Task: estimate the r2SCAN, with independent particles result for cubic Ca6Pb2ON (Fm-3m, #225) (gap: HSE06, wavelength: 365, period: 100, width: 30, height: 150).
Answer: film refractive index at 365 nm 3.24 and extinction coefficient κ of the film at a wavelength of 365 nm 1.40